{"compound": "L12 TaRh3", "space_group": "Pm-3m", "method": "DFT-PBEsol", "mean density of states in a window of roughly ±0.2 eV centred on EF [states/eV per atom]": 0.524, "mean magnitude of the group velocity on the Fermi surface [10⁵ m/s]": 5.347, "melting temperature Tm [K]": 2426, "experiment": "melting point = 2125 °C (congruent)"}
{"compound": "Al4PAs3", "space_group": "#7", "method": "DFT-PBE", "remark": "doubtful", "electron band mass [m₀]": 0.32}